orthorhombic Ag2IrLa5 (#55) by r²SCAN → width of the hyperbolic region 0.00 eV, average interband ε₂ between 800 and 2500 nm 44
TiTa4W (C2/m) by r²SCAN → width of the hyperbolic region 0.00 eV, average interband ε₂ between 800 and 2500 nm 47
tetragonal Au4Ga2ScTi (#123) by r²SCAN → width of the hyperbolic region 0.00 eV, average interband ε₂ between 800 and 2500 nm 39
tetragonal As2BaNiRu (#119) by r²SCAN → width of the hyperbolic region 0.00 eV, average interband ε₂ between 800 and 2500 nm 19
monoclinic Al6Ga5 (#12) by r²SCAN → width of the hyperbolic region 0.00 eV, average interband ε₂ between 800 and 2500 nm 111
monoclinic In3Pt2SnSr2 (#8) by r²SCAN → width of the hyperbolic region 0.00 eV, average interband ε₂ between 800 and 2500 nm 31
monoclinic Ga2La8Ni (#12) by r²SCAN → width of the hyperbolic region 0.00 eV, average interband ε₂ between 800 and 2500 nm 51
Ca2Au8Sn (C2/m) by r²SCAN → width of the hyperbolic region 0.00 eV, average interband ε₂ between 800 and 2500 nm 37
rhombohedral Au4LaY3 (#166) by r²SCAN → width of the hyperbolic region 0.00 eV, average interband ε₂ between 800 and 2500 nm 33
PtAu2Sn2Bi2 (C2/m) by r²SCAN → width of the hyperbolic region 0.00 eV, average interband ε₂ between 800 and 2500 nm 66
monoclinic AuIK3 (#11) by r²SCAN+rVV10 → width of the hyperbolic region 0.27 eV, average interband ε₂ between 800 and 2500 nm 6.5
tetragonal Nb4TiZn (#123) by r²SCAN → width of the hyperbolic region 0.00 eV, average interband ε₂ between 800 and 2500 nm 55